DFT results

crystal  space group  system  theory  remark  substitution energy [eV]
rutile-type IrO₂  -  Sc_Ir, sublattice concentration 1/8  LAK  doubtful: it includes the strain energy of another functional's geometry  -6.50
UAl2  Fd-3m  Sc substituting for U, 1 in 8  HSE  doubtful: it includes the strain energy of another functional's geometry  -1.34
Mg₄SrY₃  P4/mmm  Ag_Mg, sublattice concentration 1/16  GGA-PBEsol  -  -0.34
Nb₃Rh  Pm3̄n  Mn_Nb, sublattice concentration 1/24  GGA-PBEsol  -  0.54
Hg₅SeTe₄  Cm  Au_Hg (site 5 of 5), sublattice concentration 1/15  PET-OMat-S+D3(BJ) (machine-learned potential)  -  0.44
IN₃Rb₂  P4/mbm  As_N (5-fold site), sublattice concentration 1/12  SevenNet-0 (machine-learned potential)  -  1.91
CaGeO3 perovskite  Pnma  Te substituting for Ca, 1 in 8  r²SCAN  -  9.05
enargite AsCu₃S₄  -  Hg_Cu (site 1 of 2), sublattice concentration 1/12  GGA-PBEsol  -  0.88
AgO₇ScV₂  C2  Nb_V, sublattice concentration 1/6  WC  doubtful: it includes the strain energy of another functional's geometry  -0.45
TaRu5Al4  P4/mmm  Cu substituting for Ru (next to 4 Al, 6 Ru and 4 Ta), 1 in 20  r²SCAN+rVV10  -  1.25
Ag3CuIn4Te8  P-4  Bi substituting for Te (next to 1 Ag, 1 Cu and 2 In), 1 in 16  PET-OMat-S (machine-learned potential)  -  1.14
HgMgS₄Zn₂  I4̄2m  Cu_Hg, sublattice concentration 1/4  r²SCAN  -  0.56
hexagonal Ga₂S₃  -  Co_Ga (site 1 of 2), sublattice concentration 1/12  MACE-MPA-0 (machine-learned potential)  -  2.02
In3GaTeSe3  Cm  Bi substituting for Te (next to 3 In), 1 in 6  rVV10  -  1.18
In4TeS3  Pm  Sb substituting for Te, 1 in 4  r²SCAN+SOC  doubtful: it includes the strain energy of another functional's geometry  1.54
Cs3BP2  C2/c  Sn substituting for P, 1 in 8  r²SCAN  -  2.31
AgAlBaH₆  F4̄3m  Cd_Al, sublattice concentration 1/4  TPSS  doubtful: it includes the strain energy of another functional's geometry  1.86
MgNi₄P₂  P4₂/mnm  Cd_Mg, sublattice concentration 1/4  r²SCAN  -  1.68
Ba₅Ga₅Sn  P6̄m2  Al_Sn, sublattice concentration 1/4  GGA-PBEsol  -  1.82
Ga4NPAs2  Amm2  Sb substituting for As, 1 in 8  PET-MAD-S 1.6 (machine-learned potential)  -  1.04
Fe₂PdRh  P4/mmm  In_Pd, sublattice concentration 1/8  GGA-PBEsol  -  0.31
HfS₄Sn  P3m1  Lu_Hf (site 1 of 2), sublattice concentration 1/6  HSE06+D3(BJ)  doubtful  0.88
SiN2  Pa-3  Mg substituting for Si, 1 in 16  HSE  doubtful: it includes the strain energy of another functional's geometry  5.93
In₂Se₅  P1  Bi_Se (site 4 of 5), sublattice concentration 1/20  vdW-DF-cx  doubtful: it includes the strain energy of another functional's geometry  0.63
Ag4TeO4S  P213  C substituting for S, 1 in 4  GGA-PBEsol  doubtful  3.52
OZn  P3m1  Al_Zn (site 4 of 5), sublattice concentration 1/15  PET-OMat-S (machine-learned potential)  -  -2.69
ilmenite-type MgO₃Ti  -  Mn_Mg, sublattice concentration 1/8  r²SCAN+rVV10  -  2.06
Ba2AgIn2  C2/m  Tl substituting for In (3-fold site), 1 in 12  r²SCAN  -  0.21
fluorite-type NiSi₂  -  Rh_Ni, sublattice concentration 1/8  r²SCAN  -  -0.57
GaInPSb  P4̄m2  Si_Sb (next to 4 Ga), sublattice concentration 1/8  DFT-LDA  doubtful: it includes the strain energy of another functional's geometry  0.58
HfNi4Al3  R-3m  Si substituting for Al (8-fold site), 1 in 12  r²SCAN  -  0.52
InN₃Sc₂  Pmmm  Cd_In, sublattice concentration 1/4  PET-MAD-S 1.6 (machine-learned potential)  -  1.36